DFT results

* Nd3Si6N11 in P21/c: DFT-r2SCAN cell volume per atom 12 A^3/atom
* Zr3WC4 in Cmmm: DFT-r2SCAN cell volume per atom 12 A^3/atom
* Cs5Ge3 in Amm2: DFT-r2SCAN cell volume per atom 62 A^3/atom
* Y6Ni16SnGe6 in Fm-3m: DFT-r2SCAN cell volume per atom 15 A^3/atom